Computed values

A defect pair of a Be-for-B substitution and the N vacancy (BeB–VN) in zinc-blende boron nitride (charge +1, spin 1/2, about C3v symmetry, nucleus: Be with 3 N at 1.60 Å, part of the defect, 2.85 Å from the atom with the most spin) was studied in PBEsol on HSE06 geometries, where its isotropic ⁹Be hyperfine coupling a equals -2.28 MHz, its axial ⁹Be hyperfine coupling b (A∥ = a + 2b) equals -1.54 MHz, its quadrupole coupling eQVzz/h of ⁹Be equals 2.24 MHz and its net spin on the atom (in its Voronoi cell) equals 0.112 electrons.

Within PBEsol on HSE06 geometries, a defect pair of substitutional Be and substitutional Be (BeC–BeC) in diamond (carbon) (charge 0, spin 1, about C3v symmetry, nucleus: Be with 3 C at 1.77 Å and 1 Be at 1.86 Å, part of the defect, 1.77 Å from the atom with the most spin) is found to have an isotropic ⁹Be hyperfine coupling a of 3.69 MHz, an axial ⁹Be hyperfine coupling b (A∥ = a + 2b) of 0.86 MHz, a quadrupole coupling eQVzz/h of ⁹Be of 0.55 MHz and a net spin on the atom (in its Voronoi cell) of 0.134 electrons.

A defect pair of a Be-for-Ga substitution and a Cl-for-O substitution (BeGa–ClO) in β-gallium oxide (charge +1, spin 1/2, on the Ga site with 4 O at a mean 1.84 Å and the O site with 3 Ga at a mean 1.91 Å, about C1 symmetry, nucleus: Be with 3 O at 1.57 to 1.68 Å and 1 Cl at 2.15 Å, part of the defect, 1.68 Å from the atom with the most spin) was studied in DFT-HSE06, where its isotropic ⁹Be hyperfine coupling a equals 2.97 MHz, its axial ⁹Be hyperfine coupling b (A∥ = a + 2b) equals -1.13 MHz, its quadrupole coupling eQVzz/h of ⁹Be equals 1.44 MHz, its field-gradient asymmetry η equals 0.78, its net spin on the atom (in its Voronoi cell) equals -0.007 electrons and its net s spin on the atom (in its PAW sphere) equals -0.002 electrons.